DFT results

formula, symmetry, case, method, V/N [Å^3/atom]
Ag2Ta8O21, C2/m, -, GGA-PBEsol, 11.2
TiVCo2Si2, #31, -, GGA-PBE, 12.5
In2Ga2As3P, #156, ε_biax = +3% in the (10-10) plane, GFN1-xTB (tight binding), 25.7
copper(I) telluride, #63, -, GGA-PBE, 21.3